CCSD(T)//ωB97X-D3(BJ) gives the gas-phase ion-pair formation e⁻ + SbMe2(NHtBu) → SbMe(NHtBu)⁺ + CH3⁻ + e⁻ (remark: not checked against measurements) a thermochemical onset at 0 K of 8.69 eV.